{"compound": "MnCoSi", "space_group": "Pnma, no. 62", "system": "(010)-oriented surface, 5.3 Å thick film", "method": "DFT (LDA)", "nearest-neighbor distance averaged over all atoms [Å]": 2.269, "film thickness measured between the outermost atomic centers [Å]": 3.828, "minimum atomic pair distance r_min [Å]": 2.178}
{"compound": "WMoS3Se", "space_group": "Cm", "system": "Sb substituting for S (site 5 of 6), 16.7% Sb", "method": "PBE+D3(BJ)", "remark": "doubtful", "net spin magnetization integrated over the cell [μB]": 0.147, "maximum spin magnetic moment on a single atom [μB]": 0.050}
{"compound": "SnGe₄Si", "space_group": "P3m1, no. 156", "system": "(11-20)-oriented surface, slab thickness 4.1 Å, H-passivated", "method": "DFT (r2SCAN)", "electron affinity [eV]": 2.97}
{"compound": "HfVS₄", "space_group": "P-3m1, no. 164", "system": "Cr_V, site fraction 1/4", "method": "DFT (LDA)", "density of states N(E) averaged over approximately E_F ± 0.4 eV [states/eV per atom]": 0.423, "spin polarization near the Fermi level [%]": 63.70, "net spin magnetization integrated over the cell [μB]": 5.097, "maximum spin magnetic moment on a single atom [μB]": 2.475}
{"compound": "C40 niobium disilicide", "system": "(0001)-oriented surface, 6.6 Å thick film", "method": "DFT (LDA)", "density of states N(E) averaged over approximately E_F ± 0.2 eV [states/eV per atom]": 0.943}
{"compound": "SnPtSSe₃", "space_group": "C2/m, no. 12", "method": "LAK", "remark": "doubtful: it includes the strain energy of another functional's geometry", "E_f [eV atom⁻¹]": -0.39}
{"compound": "ordered Hf₀.₅Ti₀.₅SSe", "space_group": "P2/m, no. 10", "system": "2D sheet, number of layers: 1", "method": "DFT-PBE", "vacuum work function [eV]": 5.43}
{"compound": "HfSnS₄", "space_group": "C2/m, no. 12", "system": "2D sheet, 2 layers thick", "method": "DFT-PBE", "calculated lowest direct band-gap energy E_dir [eV]": 0.848}
{"compound": "Al6Te3SeS2", "system": "sheet", "method": "DFT (r2SCAN)", "remark": "doubtful", "valence band maximum below the vacuum level [eV]": 5.34}
{"compound": "Cd₃Hg₃Se₂Te₄", "space_group": "P1, no. 1", "system": "Au_Hg (site 1 of 3), site fraction 1/6", "method": "DFT (r2SCAN)", "a [Å]": 4.501, "unit cell dimension b [Å]": 7.825, "unit-cell parameter c [Å]": 12.03, "average nearest-neighbor distance at the 4-coordinate dopant site [Å]": 2.709, "per-atom volume change ΔV/V_0 [%]": -1.472}
{"compound": "Si₂CGe", "space_group": "Cm, no. 8", "system": "N_C (site 1 of 2), N doping level: 25%", "method": "DFT-PBEsol", "density of states N(E) averaged over approximately E_F ± 0.4 eV [states/eV per atom]": 0.153}
{"compound": "BaPtSi", "space_group": "P2₁3, no. 198", "system": "(001)-oriented surface, 9.9 Å thick film", "method": "DFT-PBEsol", "specific surface energy [J/m2]": 1.12}